compound & symmetry & system & functional & remark & calculated energy gap [eV] & experiment \\
\hline
rhombohedral ZrSrPI(11-20) slab & R3m, No. 160 & 4.0 Å film & DFT (LDA) & - & 0.00 & - \\
ZrSe2I2 & C2/m & sheet, 3 layers & r²SCAN+D3(BJ) & doubtful: the cell may not be fully relaxed & 1.46 & - \\
monoclinic AlCu4WTi2(1 0 0) slab & P2_1/m, No. 11 & 11.6 Å film & hybrid DFT (HSE06) & - & 0.00 & - \\
monoclinic Pd8Fe2Sb(1 0 0) slab & C2/m, No. 12 & 20.0 Å film & HSE03 & - & 0.00 & - \\
monoclinic Sn2CuAu8 & C2/m, No. 12 & - & HSEsol & - & 0.00 & - \\
TiNb2C2 & C2/c & (110) surface, 8.9 Å film & hybrid DFT (HSE06) & - & 0.00 & - \\
Zr3RuO & - & (110) film, about 9 Å thick (on the ordered crystal's own axes), with Sn for the outermost Zr & DFT (PBEsol) & - & 0.00 & - \\
orthorhombic AuURbTe3(1 1 0) slab & Cmcm, No. 63 & 12.5 Å film & DFT (PBEsol) & doubtful: the gap is so narrow that the bands may be crossed or inverted & 0.02 & - \\
FrCuF3 & I4/mcm & (100) surface, 13.3 Å film & DFT (r2SCAN) & - & 0.00 & - \\
orthorhombic CuZr2Si4(0 0 1) slab & Cmcm, No. 63 & 9.2 Å film & DFT (PBEsol) & - & 0.00 & - \\
tetragonal Cd4MgS3Te2 & I-4m2, No. 119 & - & DFT (r2SCAN) & - & 1.36 & - \\
AuTlBr4 & C2/m & sheet, 2 layers & SG4 & - & 0.90 & - \\
monoclinic BiIr2AsS2 & P2_1, No. 4 & - & GW (G0W0@r²SCAN) & - & 1.43 & - \\
monoclinic CrMoAsP3 & Cm, No. 8 & - & rMS-RPBEl & - & 0.00 & - \\
RbAlS2 & Ama2 & (110) surface, 10.5 Å film & hybrid DFT (HSE06) & - & 3.61 & - \\
tetragonal CoRh4V4(0 0 1) slab & I4/mmm, No. 139 & 3.6 Å film & hybrid DFT (HSE06) & - & 0.00 & - \\
Li2TeCl6 & P-31m & sheet, 1 layer & HSE06+D3 & - & 3.86 & - \\
tetragonal GaAgBaGe2(1 0 0) slab & I-4m2, No. 119 & 9.2 Å film & hybrid DFT (HSE06) & - & 0.00 & - \\
tetragonal GaCo4Mn3(1 0 0) slab & I4/mmm, No. 139 & 9.9 Å film & HSEsol & - & 0.00 & - \\
tetragonal AuZr8(1 0 0) slab & I4/mmm, No. 139 & 4.8 Å film & hybrid DFT (HSE06) & - & 0.00 & - \\
Ti2ZrMoTe8 & P2/m & sheet, 2 layers & HISS & not the ground state & 0.00 & - \\
L12 NbRu3 & Pm-3m & (311) surface, 5.8 Å film & DFT (r2SCAN) & - & 0.00 & bulk NbRu3 (phase not stated): band gap = 0 eV (a metal, no gap) \\
cubic AlCuIrNb(1 1 0) slab & F-43m, No. 216 & 6.5 Å film & DFT (PBEsol) & - & 0.00 & - \\
ZrGeO4 & I41/amd & - & hybrid DFT (HSE06) & - & 6.36 & - \\
Mg3AgCu2 & P4/mmm & (110) surface, 8.8 Å film & hybrid DFT (HSE06) & - & 0.00 & - \\
cubic AlZnCuPd(1 1 0) slab & F-43m, No. 216 & 8.4 Å film & hybrid DFT (HSE06) & - & 0.00 & - \\
cubic AgPdSr2(1 1 0) slab & Fm-3m, No. 225 & 5.3 Å film & HISS & - & 0.00 & - \\
Fr2RbLuF6 & Fm-3m & - & vdW-DF2 & - & 4.90 & - \\
tetragonal Ti2ZrC3 & I4/mmm, No. 139 & - & hybrid DFT (HSE06) & - & 0.00 & - \\
tetragonal AlPt7Ge2(1 0 0) slab & I4/mmm, No. 139 & 6.0 Å film & hybrid DFT (HSE06) & - & 0.00 & - \\
tetragonal Pd4TaMg3(1 1 0) slab & P4/mmm, No. 123 & 10.3 Å film & HSE12s & - & 0.00 & - \\
hexagonal IrSr3N3(0001) slab & P6_3/m, No. 176 & 5.2 Å film & hybrid DFT (HSE06) & - & 0.00 & - \\